Simulation summary

We ran SOGGA11 on Y4In2O (space group P21/m) (+1% biaxial strain in the (001) plane) and found that its DOS within ~0.4 eV of EF is 0.581 states/eV per atom.